First-principles data

Calculations on Ti₅In₄Si (P4/mmm) with MACE-MPA-0 (machine-learned potential) yield a ΔEf of -0.3 eV per atom. Calculations on Pb₂MgSbAs (Cmc2₁) with mBEEF (remark: doubtful: it includes the strain energy of another functional's geometry) yield a ΔEf of -0.2 eV per atom. With SevenNet-l3i5 (machine-learned potential), we obtain for TiW5Al2 (P-4m2) a ΔEf of -0.1 eV per atom. With rVV10, we obtain for Cr5Ni3 (Cmmm) (remark: doubtful: it includes the strain energy of another functional's geometry) a ΔEf of 0.1 eV per atom. With LDA, we obtain for Ga₃TeSe₂ (C2/m) (remark: doubtful: it includes the strain energy of another functional's geometry) a ΔEf of -0.5 eV per atom. Calculations on ScNbRuIn (P4mm) with r2SCAN yield a ΔEf of -0.4 eV per atom. Calculations on PbSrSc₄O₈ (P3̄1m) with SCAN+rVV10 yield a ΔEf of -3.2 eV per atom. Calculations on Rb₂MgH₄ (I4/mmm) with LDA (remark: doubtful: it includes the strain energy of another functional's geometry) yield a ΔEf of -0.4 eV per atom. Calculations on PdAuSn₆ (R3̄) with HSE06 yield a ΔEf of -0.1 eV per atom. Calculations on AuScO₂ (R3̄m) with PBEsol yield a ΔEf of -2.3 eV per atom. Calculations on Hf₄MoN₄ (I4/m) with r2SCAN+SOC yield a ΔEf of -1.6 eV per atom. Calculations on Co₃AgAu₂Sb₆ (R3̄) with HSE06 (remark: doubtful: it includes the strain energy of another functional's geometry) yield a ΔEf of 0.0 eV per atom. With PBEsol, we obtain for LaCo₁₂ (I4/mmm) a ΔEf of 0.0 eV per atom. Calculations on CaSnCl₆ (R3̄) with PBEsol yield a ΔEf of -1.5 eV per atom. With r2SCAN, we obtain for Rb₃RhClF₅ (Cm) a ΔEf of -2.4 eV per atom. With r2SCAN, we obtain for FePdNi (C2/m) a ΔEf of -0.1 eV per atom. Calculations on VFe₅Al₂ (R3̄m) with MACE-MPA-0 (machine-learned potential) yield a ΔEf of -0.3 eV per atom. With optB88-vdW, we obtain for Ti₅In₃ (Cmmm) (remark: doubtful: it includes the strain energy of another functional's geometry) a ΔEf of -0.1 eV per atom. With PET-MAD-S 1.6 (machine-learned potential), we obtain for KSnAs (P6₃mc) a ΔEf of -0.5 eV per atom. With PBEsol, we obtain for In₆N₃PAs₂ (P3m1) a ΔEf of 0.1 eV per atom. Calculations on Sr₂TeI₂ (R3̄m) with PBEsol+D3(BJ) yield a ΔEf of -2.0 eV per atom. Calculations on In₃AlNAs₃ (P3m1) with SevenNet-0 (machine-learned potential) yield a ΔEf of -0.1 eV per atom. Calculations on W₅Ag₃ (C2/m) with LAK (remark: doubtful: it includes the strain energy of another functional's geometry) yield a ΔEf of 0.8 eV per atom. With SevenNet-0 (machine-learned potential), we obtain for VSn3S5Se3 (Cm) a ΔEf of -0.5 eV per atom.